Compound  Method  Remark  Static permittivity of the film along the normal
orthorhombic SrRuO3(010) covered by monoclinic Al2O3(100)  r2SCAN+rVV10  this method missed its lab check  8.10
bcc Nb(110) covered by perovskite YScO3(001)  r2SCAN+rVV10  carriers leaked into the film; this method missed its lab check  23.8
cubic HfN(100) covered by tetragonal MgF2(100)  r2SCAN+rVV10  this method missed its lab check  5.33
cubic RuAl(100) covered by tetragonal LaOCl(001)  r2SCAN+rVV10  this method missed its lab check  10.5
tetragonal WSi2(001) covered by tetragonal ZrO2(001)  r2SCAN+rVV10  this method missed its lab check  21.0
hexagonal Ru(0001) covered by trigonal Ca(OH)2(0001)  r2SCAN+rVV10  this method missed its lab check  4.31
ML HfS2 covered by cubic BaF2(110)  r2SCAN+rVV10  this method missed its lab check  7.40
R-3m YOF(01-12) on Im-3m Fe(110)  r2SCAN+rVV10  this method missed its lab check  12.0
C2/c Ta2O5(100) on P42/mnm MoO2(101)  r2SCAN+rVV10  this method missed its lab check  28.1
graphene covered by rhombohedral YOF(0001)  r2SCAN+rVV10  this method missed its lab check  11.3
fcc Au(100) covered by orthorhombic CaZrO3(010)  r2SCAN+rVV10  it rests on a soft mode; this method missed its lab check  47.0
Fm-3m CaF2(110) on Fm-3m TiN(100)  r2SCAN+rVV10  this method missed its lab check  6.95